Q: What does r2SCAN+U+rVV10 give for the (010) surface of C₄H₂₀MnN₄O₁₈V₆ (P-1) (O-terminated, with H and OH₂ beneath, from the bulk band edges)?
A: The ionization potential (IP) is 6.21 eV.

Q: What does r²SCAN give for an oxygen–germanium defect pair (Oᵢ–Ge_La) in hexagonal La₂O₃ (P-3m1) (remark: the host may rearrange around Ge_La–O_i(-3))?
A: The metastable ε(2-/3-) − Ev is 2.17 eV.

Q: What does HSE06 give for Be on Ga's site next to Si on Sb's site in zinc-blende GaSb (F-43m) (remark: shallow levels aren't counted)?
A: The most favorable charge state for all EF from VBM to CBM is -2 e.

Q: What does r²SCAN give for the (100) surface of MgZn₃Ga₂ (Immm) (MgZn₃Ga₂-terminated, with MgZn₃Ga₂ beneath)?
A: The workfunction is 4.43 eV.

Q: What does HSE06 give for an oxygen–titanium defect pair (Oᵢ–Ti_In) in bixbyite In₂O₃ (Ia-3)?
A: The pair binding energy (Fermi level at the host's own trapped hole's level, positive = bound) is -0.30 eV, the pair binding energy (Fermi energy at mid-gap, positive = bound) is 0.76 eV, the pair binding energy (Fermi energy at the conduction band edge, positive = bound) is 1.32 eV and the pair binding energy (neutral defects, positive = bound) is 0.78 eV.

Q: What does HSE06 give for the (011) surface of CuRhSiS₄ (Imma) (terminated by a half layer of Rh, with Cu beneath, from the bulk band edges)?
A: The EA is 3.28 eV.

Q: What does r²SCAN give for the (10-11) surface of LaMg₂ (P6₃/mmc) (terminated by a half layer of Mg, with 2 Mg beneath)?
A: The γ_surf is 0.87 J/m^2.

Q: What does r2SCAN with HSE06 band edges give for a selenium self-interstitial (Seᵢ) in wurtzite BeSe (P6₃mc) (remark: further charges may be stable)?
A: The ε(2+/+) − Ev is 0.27 eV, the Ec − ε(2+/+) is 3.85 eV, the ε(+/0) − Ev is 0.56 eV, the Ec − ε(+/0) is 3.56 eV, the ε(0/2-) − Ev is 2.96 eV and the Ec − ε(0/2-) is 1.16 eV.

Q: What does r2SCAN+rVV10 give for the (0001) surface of SrMg2Bi2 (P-3m1) (ending in Mg over Bi, from the bulk band edges)?
A: The ionization potential (IP) is 3.89 eV.

Task: estimate the r²SCAN result for a neutral In vacancy in SrPdIn (Pnma) (In-rich).
Answer: defect formation enthalpy ΔHf 1.72 eV

Q: What does r2SCAN with HSE06 band edges give for the aluminum vacancy (V_Al) in InAlP₂ (I-42d) (in the growth regime where the defect forms most readily)?
A: The midgap formation energy is 2.94 eV.

Task: estimate the r²SCAN result for the (11-21) surface of TaV₂B₆ (P6/mmm) (terminated by 3 B, with TaV₂ beneath).
Answer: change in distance of the outermost B atoms from the slab midplane on relaxation -0.04 angstrom